Simulation summary

PBEsol predicts that a cobalt dopant on a chromium site in C15 TiCr₂ (with 6.25% cobalt) has a N(E) within ~0.4 eV of E_F of 0.769 states/eV per atom.
HISS gives a neutral gold-on-indium antisite (site 1 of 2) in Zr₄AuIn₃ [P4/mmm] (32-atom host supercell) a N(E) within ~0.4 eV of E_F of 0.531 states/eV per atom.
HSE06 predicts that Ti₂VPt [Ama2] has a N(E) within ~0.4 eV of E_F of 0.589 states/eV per atom, a Voigt–Reuss–Hill shear modulus of 91.71 GPa, a Young's modulus E in the Hill approximation of 238.2 GPa, a highest zone-center phonon frequency of the computed cell of 342.5 cm^-1, an enthalpy of mixing ΔH_mix from the Pm3̄n end members Ti₃Pt and V₃Pt of -25.36 meV atom⁻¹ and a Poisson's ratio (Voigt–Reuss–Hill average) of 0.298.
r2SCAN gives a zinc dopant on a gallium site in Sc₁₀Ga₃As₃ [P6̄2m] (1/6 substitution) a N(E) within ~0.4 eV of E_F of 0.682 states/eV per atom.
PBEsol gives a neutral Pt vacancy in Pt3Pd3GeSi2 [P3] (27-atom cell) a N(E) within ~0.4 eV of E_F of 0.242 states/eV per atom.
PBEsol gives Mo₄GaSe₈ [I4̄m2] (remark: doubtful: the cell's symmetry or starting geometry may have kept it from a lower structure) a N(E) within ~0.4 eV of E_F of 0.550 states/eV per atom and an electron spin polarization in an energy window around E_F of -8.48 %.
PBEsol gives a gold dopant on a manganese site (3-fold site) in Mn₂₃C₆ [Fm3̄m] (1/23 substitution) (remark: doubtful) a N(E) within ~0.4 eV of E_F of 1.034 states/eV per atom, an electron spin polarization in an energy window around E_F of 4.42 %, a total spin moment per cell of 9.348 μB and a maximum site-projected spin moment of 2.086 μB.
r2SCAN-L gives a tin dopant on a tantalum site in 2H-TaS₂ [P6₃/mmc] (1/8 substitution) (remark: doubtful: the cells may differ in a second way, such as a distortion that only some of them made, so their differences needn't come from the stated change) a N(E) within ~0.4 eV of E_F of 0.490 states/eV per atom.
LDA gives a phosphorus dopant on a selenium site (site 1 of 3) in La₈Ge₃Se₅ [R3̄m] (1/10 substitution) a N(E) within ~0.4 eV of E_F of 0.286 states/eV per atom.
r2SCAN gives a gallium dopant on a tin site in Zr₅ZnSn₃ [P6₃/mcm] (1/12 substitution) a N(E) within ~0.4 eV of E_F of 0.704 states/eV per atom.
PBEsol+SOC gives MnCu₃Te₄ [P4̄3m] a N(E) within ~0.4 eV of E_F of 0.549 states/eV per atom, a maximum site-projected spin moment of 2.918 μB and a highest atom-resolved orbital moment m_L in absolute value of 0.090 μB.
PBEsol predicts that Hf₂Zr₄Si₃ [Amm2] has a N(E) within ~0.4 eV of E_F of 0.710 states/eV per atom, a Voigt–Reuss–Hill shear modulus of 80.23 GPa, a Young's modulus E in the Hill approximation of 201.8 GPa, a highest zone-center phonon frequency of the computed cell of 413.5 cm^-1, an enthalpy of mixing ΔH_mix from the P6̄2m end members Hf₂Si and Zr₂Si of -24.29 meV atom⁻¹ and a Poisson's ratio (Voigt–Reuss–Hill average) of 0.257.
mTASK predicts that a molybdenum dopant on a niobium site (14-fold site) in Ta₃Nb₄Fe [P4/mmm] (1/16 substitution) (remark: doubtful) has a N(E) within ~0.4 eV of E_F of 0.980 states/eV per atom, an electron spin polarization in an energy window around E_F of 1.85 %, a total spin moment per cell of 2.724 μB and a maximum site-projected spin moment of 2.556 μB.
HSE06 gives a neutral selenium-on-tellurium antisite in Y₂TeSe [P4mm] (32-atom host supercell) a N(E) within ~0.4 eV of E_F of 0.431 states/eV per atom.
MS0 predicts that Hf₃Ti₃C₂N₄ [P3m1] has a N(E) within ~0.4 eV of E_F of 0.304 states/eV per atom.
r2SCAN-L predicts that Cu₃AsS₄ [P4̄3m] has a N(E) within ~0.4 eV of E_F of 0.388 states/eV per atom.
r2SCAN+rVV10 gives Ge₂BiGaTe₅ [R3m] a N(E) within ~0.4 eV of E_F of 0.310 states/eV per atom.
r2SCAN gives Al substituting for Ge in Fe5Ge3 [P63/mcm] (1 in 12) a N(E) within ~0.4 eV of E_F of 0.607 states/eV per atom, an electron spin polarization in an energy window around E_F of -50.40 %, a total spin moment per cell of 45.27 μB and a maximum site-projected spin moment of 2.897 μB.
PBEsol gives Ti₃Ru₂Rh [P4/mmm] a N(E) within ~0.4 eV of E_F of 0.734 states/eV per atom.
PBEsol gives a neutral scandium self-interstitial in Sc₄AuGa₃ [Pmm2] (32-atom host supercell) a N(E) within ~0.4 eV of E_F of 0.801 states/eV per atom.
PBEsol gives Mo₂ZnO₄ [P1̄] a N(E) within ~0.4 eV of E_F of 0.343 states/eV per atom.
r2SCAN predicts that a neutral gallium self-interstitial in SrLaGa₂ [P1̄] (32-atom host supercell) has a N(E) within ~0.4 eV of E_F of 0.612 states/eV per atom.
SOGGA gives a lutetium dopant on a titanium site in Ti₃Ni₄ [R3̄] (1/12 substitution) a N(E) within ~0.4 eV of E_F of 0.854 states/eV per atom.
LDA predicts that Cu₂HgGeS₂Te₂ [Fmm2] (remark: doubtful: the average over energy may be far from the value at the Fermi level itself, and can even change the other way) has a N(E) within ~0.4 eV of E_F of 0.193 states/eV per atom.
LDA predicts that Fe₂AgS₃ [Cmce] has a N(E) within ~0.4 eV of E_F of 0.817 states/eV per atom.
r2SCAN+SOC gives La4NiGa3 [Pmm2] a N(E) within ~0.4 eV of E_F of 0.912 states/eV per atom.
PBEsol gives LaMnRhGe₂ [I4̄m2] a N(E) within ~0.4 eV of E_F of 0.692 states/eV per atom and a maximum site-projected spin moment of 2.669 μB.
LDA predicts that a tantalum dopant on an aluminum site in B8 AlAs (1/18 substitution) has a N(E) within ~0.4 eV of E_F of 0.241 states/eV per atom.
HSE06+D3(BJ) gives IrNiSe₄ [C2/m] a N(E) within ~0.4 eV of E_F of 0.255 states/eV per atom.
r2SCAN+rVV10 predicts that a neutral zinc-on-indium antisite in ZnIn₂ [Fm3̄m] (24-atom host supercell) (remark: doubtful) has a N(E) within ~0.4 eV of E_F of 0.322 states/eV per atom.
r2SCAN predicts that a tin dopant on an aluminum site in Ti₂Cu₃Al [P6₃/mmc] (1/6 substitution) has a N(E) within ~0.4 eV of E_F of 0.599 states/eV per atom, an electron spin polarization in an energy window around E_F of 11.28 %, a total spin moment per cell of 18.04 μB and a maximum site-projected spin moment of 1.220 μB.
optB88-vdW gives Ti3CN2 [P4/nmm] a N(E) within ~0.4 eV of E_F of 0.349 states/eV per atom.